the study of doping limits (r2SCAN, against HSE06's band edges) predicts that Zn3BeS4 in R3m has a n-type doping limit below the conduction-band bottom of 0.94 eV and a p-type doping limit above the valence-band top of -0.28 eV.

the study of doping limits (r2SCAN+rVV10, against HSE06's band edges) gives MgCd2ZnTe4 in I-4, No. 82 a n-type doping limit below the conduction-band bottom of 0.11 eV and a p-type doping limit above the valence-band top of -0.04 eV.

the study of doping limits (r2SCAN, against HSE06's band edges) predicts that Cu2CdGeTe3S in Cm, No. 8 has a n-type doping limit below the conduction-band bottom of 0.27 eV, a p-type doping limit above the valence-band top of -0.10 eV and a higher doping limit of 0.27 eV.

the study of doping limits (r2SCAN+rVV10, against HSE06's band edges) gives AgAlSnTe4 in I-4, No. 82 a n-type doping limit below the conduction-band bottom of 0.47 eV and a p-type doping limit above the valence-band top of 0.28 eV.

the study of doping limits (r2SCAN+rVV10, against HSE06's band edges) gives BaLaCuSe3 in Pnma, No. 62 a n-type doping limit below the conduction-band bottom of 0.36 eV, a p-type doping limit above the valence-band top of 0.10 eV and a lower doping limit of 0.10 eV.

the study of doping limits (r2SCAN, against HSE06's band edges) predicts that BaCu2Te2 in Pnma, No. 62 has a n-type doping limit below the conduction-band bottom of 1.096 eV and a p-type doping limit above the valence-band top of -0.56 eV.

the study of doping limits (r2SCAN, against HSE06's band edges) predicts that MgZn2P2 in P-3m1 has a n-type doping limit below the conduction-band bottom of 0.23 eV, a p-type doping limit above the valence-band top of -0.38 eV and a lower doping limit of -0.38 eV.

the study of doping limits (r2SCAN+rVV10, against HSE06's band edges) predicts that MgHg3S4 in P-43m, No. 215 has a n-type doping limit below the conduction-band bottom of -0.42 eV, a p-type doping limit above the valence-band top of 0.37 eV and a lower doping limit of -0.42 eV.

the study of doping limits (r2SCAN, against HSE06's band edges) predicts that Na2CN2 in C2/m, No. 12 has a n-type doping limit below the conduction-band bottom of 0.427 eV and a p-type doping limit above the valence-band top of 1.23 eV.

the study of doping limits (r2SCAN+rVV10, against HSE06's band edges) predicts that LiGe3AsTe5 in R3m, No. 160 has a n-type doping limit below the conduction-band bottom of 1.07 eV and a p-type doping limit above the valence-band top of 0.22 eV.

the study of doping limits (r2SCAN, against HSE06's band edges) gives HgCd3Te4 in I-42m, No. 121 a n-type doping limit below the conduction-band bottom of -0.25 eV and a p-type doping limit above the valence-band top of -0.19 eV.

the study of doping limits (r2SCAN+rVV10, against HSE06's band edges) predicts that HgCdTeSe in R3m, No. 160 has a n-type doping limit below the conduction-band bottom of -0.43 eV, a p-type doping limit above the valence-band top of -0.45 eV and a lower doping limit of -0.45 eV.

the study of doping limits (r2SCAN, against HSE06's band edges) predicts that CuIn3P2Te2 in P-4m2, No. 115 has a n-type doping limit below the conduction-band bottom of -0.051 eV and a p-type doping limit above the valence-band top of 0.09 eV.

the study of doping limits (r2SCAN, against HSE06's band edges) gives hexagonal CdTe a n-type doping limit below the conduction-band bottom of -0.39 eV, a p-type doping limit above the valence-band top of -0.37 eV and a lower doping limit of -0.39 eV.

the study of doping limits (r2SCAN, against HSE06's band edges) predicts that CsIn5S8 in C2/m, No. 12 has a n-type doping limit below the conduction-band bottom of 0.28 eV.

the study of doping limits (r2SCAN, against HSE06's band edges) gives LaBiO3 in R3c a n-type doping limit below the conduction-band bottom of 1.67 eV.

the study of doping limits (r2SCAN, against HSE06's band edges) gives Hg3BeSe4 in I-42m a n-type doping limit below the conduction-band bottom of -0.45 eV, a p-type doping limit above the valence-band top of -0.05 eV and a higher doping limit of -0.05 eV.

the study of doping limits (r2SCAN, against HSE06's band edges) predicts that Ga2GeTe in I-42d, No. 122 has a n-type doping limit below the conduction-band bottom of 0.28 eV, a p-type doping limit above the valence-band top of -0.15 eV and a lower doping limit of -0.15 eV.

the study of doping limits (r2SCAN, against HSE06's band edges) gives SnGeSi2 in I-42d, No. 122 a n-type doping limit below the conduction-band bottom of -0.43 eV and a p-type doping limit above the valence-band top of -1.26 eV.

the study of doping limits (r2SCAN+rVV10, against HSE06's band edges) gives BaGa2As2 in P21/c, No. 14 a n-type doping limit below the conduction-band bottom of 0.26 eV, a p-type doping limit above the valence-band top of -0.47 eV and a lower doping limit of -0.47 eV.

the study of doping limits (r2SCAN+rVV10, against HSE06's band edges) predicts that MgSb2Se4 in Cmc21 has a n-type doping limit below the conduction-band bottom of 0.55 eV.

the study of doping limits (r2SCAN, against HSE06's band edges) gives Mg2SnS4 in Pnma, No. 62 a n-type doping limit below the conduction-band bottom of 0.547 eV and a p-type doping limit above the valence-band top of 0.95 eV.

the study of doping limits (r2SCAN, against HSE06's band edges) gives RbLiCdO2 in C2/m, No. 12 a n-type doping limit below the conduction-band bottom of 0.193 eV and a p-type doping limit above the valence-band top of 0.60 eV.

the study of doping limits (r2SCAN, against HSE06's band edges) predicts that Li2In2SiS6 in Cc, No. 9 has a n-type doping limit below the conduction-band bottom of 0.33 eV.

the study of doping limits (r2SCAN, against HSE06's band edges) predicts that BaSb2B2O7 in R32, No. 155 has a n-type doping limit below the conduction-band bottom of 0.04 eV and a p-type doping limit above the valence-band top of 1.71 eV.

the study of doping limits (r2SCAN+rVV10, against HSE06's band edges) gives InAsTe3 in P21/m a n-type doping limit below the conduction-band bottom of -0.572 eV and a p-type doping limit above the valence-band top of 0.21 eV.

the study of doping limits (r2SCAN, against HSE06's band edges) gives Sc2GeO5 in C2/c, No. 15 a n-type doping limit below the conduction-band bottom of 1.38 eV and a p-type doping limit above the valence-band top of 1.60 eV.

the study of doping limits (r2SCAN+rVV10, against HSE06's band edges) gives BiGaTeO6 in P312 a n-type doping limit below the conduction-band bottom of 1.14 eV and a p-type doping limit above the valence-band top of 0.60 eV.

the study of doping limits (r2SCAN+rVV10, against HSE06's band edges) gives AgCuZnGeSe4 in I-4, No. 82 a n-type doping limit below the conduction-band bottom of 0.34 eV and a p-type doping limit above the valence-band top of 0.38 eV.

the study of doping limits (r2SCAN, against HSE06's band edges) predicts that ScAlCO in P63mc, No. 186 has a n-type doping limit below the conduction-band bottom of -0.59 eV and a p-type doping limit above the valence-band top of 0.36 eV.

the study of doping limits (r2SCAN, against HSE06's band edges) gives orthorhombic perovskite ZnGeO3 a n-type doping limit below the conduction-band bottom of 0.15 eV and a p-type doping limit above the valence-band top of 1.70 eV.

the study of doping limits (r2SCAN+rVV10, against HSE06's band edges) gives Ba3Sb4 in Fdd2, No. 43 a n-type doping limit below the conduction-band bottom of -0.63 eV and a p-type doping limit above the valence-band top of -0.27 eV.